Computed values

compound  space group  case  functional  remark  result
bare (110)-oriented Mo  -  band of the C-H stretch of CH3 bonded to three Mo (the highest in wavenumber of 3 such; one mode per cell) at the reacting site after the step InMe3 → InMe2* + Me*, 1.1 nm² cell  rev-vdW-DF2  such values missed their lab check in r2SCAN+rVV10; the product may have lower forms  harmonic frequency ω 2791 cm^-1
wurtzite gallium mononitride  -  Al–vacancy complex (Al_Ga–V_Ga), charge -2, C1 symmetry, further mode above the host's phonon bands: the 3rd highest of 4, largest on an N with 3 Ga as neighbours  r²SCAN  -  harmonic frequency ω 768 cm^-1
Ru(0001), with a quarter layer of O in hcp hollows (2×2)  -  band of the Ru-O stretch of O bonded to three Ru and Si (one mode per cell) at the reacting site after the step SiMe3(NMe2) → SiMe3* + NMe2*, 1.0 nm² cell  rev-vdW-DF2  such values missed their lab check in r2SCAN+rVV10; the product may have lower forms  harmonic frequency ω 336 cm^-1
a-SiO2 terminated by OH at an areal density of 4.1 nm⁻²  -  band of the Hf-N stretch of N bonded to two C and Hf (mixed with the skeletal bend at N bonded to two C and Hf; the 3rd highest in wavenumber of 3 such; one mode per cell) at the reacting site after the step O-H* + Hf(NEtMe)4 → O-Hf(NEtMe)3* + HNEtMe, 1.5 nm² cell  r²SCAN+rVV10  such values missed their lab check in r2SCAN+rVV10; one small patch, and a learned potential made the glass; the product may have lower forms  harmonic frequency ω 497 cm^-1; harmonic frequency with H replaced by D 448 cm^-1
4H-carborundum  P6_3mc  S–Si complex (S_C–Si_C), 4H polytype, charge 0, C1 symmetry, local vibrational mode: the 2nd highest of 3, in a phonon gap  r²SCAN  its lab check passed, but had no case like this  harmonic frequency ω 676 cm^-1; harmonic frequency with the defect's ²⁸Si replaced by ³⁰Si 666 cm^-1
a-InGaZnO4 terminated by OH at an areal density of 6.9 nm⁻²  -  band of the skeletal bend at Al bonded to C and three O (mixed with the Ga-O stretch of O bonded to Al, Ga and Zn; the higher in wavenumber of 2 such; one mode per cell) at the reacting site before the step O-AlMe(OiPr)* + H2O → O-Al(OH)(OiPr)* + CH4 (earlier: AlMe2(OiPr) monomer binds at O-H and loses Me as CH4), 1.2 nm² cell  r²SCAN+rVV10  such values missed their lab check in r2SCAN+rVV10; one small patch, and a learned potential made the glass; less sure, as it couples to atoms that were held  harmonic frequency ω 528 cm^-1; harmonic frequency with H replaced by D 515 cm^-1
otherwise H-covered Si(110)  -  band of the Si-H stretch of SiH bonded to Ge and two Si (one mode per cell) beside the reacting site before the step GeH4(g) → GeH3* + H* (at two bonded surface atoms (bare Ge and bare Ge)), 1.3 nm² cell  GGA-PBEsol  -  harmonic frequency ω 2061 cm^-1
zinc-blende GaAs  F-43m  Be on Ga's site next to Ga on As's site, charge -1, C3v symmetry, local vibrational mode: the highest of 2, 2-fold degenerate  HSE06 at r²SCAN's lattice  -  harmonic vibrational frequency (64-site supercell, single k-point) 560 cm^-1
a-Al2O3 terminated by OH at an areal density of 7.2 nm⁻²  -  band of the O-H stretch of OH bonded to Al and Hf (one mode per cell) at the reacting site after the step O-H* + HfCl4 → O-HfCl3* + HCl, 1.1 nm² cell  GGA-PBEsol  such values missed their lab check in r2SCAN+rVV10; one small patch, and a learned potential made the glass; other bonds also changed, which the equation doesn't show; the product may have lower forms  harmonic frequency ω 3731 cm^-1
monoclinic hafnium(IV) oxide  P2_1/c  C–Sc complex (C_O–Sc_Hf), charge 0, at a 3-fold site of O, C1 symmetry, local vibrational mode: the only one, mainly a stretch of O-C  PBEsol at r²SCAN's lattice  its lab check passed, but had no case like this  harmonic frequency ω 1088 cm^-1
molybdenite (moly disulfide)  P6_3/mmc  Ta–H complex (Ta_Mo–H_i), 2H polytype, at the measured lattice, charge 0, C2v symmetry, local vibrational mode: the highest of 4  RPBE  -  harmonic frequency ω 1551 cm^-1
zinc-blende CdTe  F-43m  In on Cd's site next to interstitial H, charge 0, C3v symmetry, local vibrational mode: the highest of 3, mainly a stretch of In-H  RPBE at r²SCAN's lattice  -  harmonic vibrational frequency (64-site supercell, single k-point) 1538 cm^-1
adsorbate-free β-Si3N4(0001) surface  -  gain peak (mostly the C-H stretch of CH3 bonded to two Si) in the infrared difference spectrum (after less before, reacting groups only, field normal to the surface, 20 cm-1 line width) of the step SiMe3(NMe2) → SiMe3* + NMe2*, 1.5 nm² cell  r²SCAN+rVV10  such values missed their lab check in r2SCAN+rVV10; the product may have lower forms  harmonic frequency ω 2576 cm^-1
cubic Y2O3  Ia-3  N on O's site next to Si on Y's site, charge +2, C1 symmetry, local vibrational mode: the 2nd highest of 5  RPBE at r²SCAN's lattice  its lab check passed, but had no case like this  harmonic frequency ω 791 cm^-1
bare hexagonal La2O3(0001)  -  band of the rock of CH3 bonded to N (mixed with the skeletal bend at N bonded to two C and two La; the 4th highest in wavenumber of 4 such; one mode per cell) at the reacting site after the step SiMe3(NMe2) → SiMe3* + NMe2*, 1.2 nm² cell  r²SCAN+rVV10  such values missed their lab check in r2SCAN+rVV10; the product may have lower forms  harmonic frequency ω 502 cm^-1; harmonic frequency with H replaced by D 420 cm^-1
bare AlN(10-10) surface  -  band of the symmetric Si-C stretch of CH3 bonded to Si (mixed with the Al-N stretch of N bonded to three Al and Si; skeletal bend at Al bonded to four N; the higher in wavenumber of 2 such; one mode per cell) at the reacting site after the step SiMe3(NMe2) → SiMe3* + NMe2*, 0.9 nm² cell  r²SCAN+rVV10  the product may have lower forms; less sure, as it couples to atoms that were held  harmonic frequency ω 683 cm^-1
zinc blende indium monophosphide  F-43m  P self-interstitial, charge +1, Cs symmetry, local vibrational mode: the highest of 7 found about its light atoms  HSE06 at r²SCAN's lattice  -  harmonic vibrational frequency (64-site supercell, single k-point) 447 cm^-1
B4 zinc monoxide  -  N–Li complex (N_O–Li_i), charge 0, Cs symmetry, local vibrational mode: the 3rd highest of 6, mainly a stretch of Zn-N  PBEsol at r²SCAN's lattice  its lab check passed, but had no case like this; may lie within the host's longitudinal optical band  harmonic frequency ω 591 cm^-1
bare InAs(110) surface  -  band of the Mo-Cl stretch of Cl bonded to Mo (one mode per cell) at the reacting site after the step MoO2Cl2 → MoO2Cl* + Cl*, 1.6 nm² cell  GGA-PBEsol  the product may have lower forms  harmonic frequency ω 441 cm^-1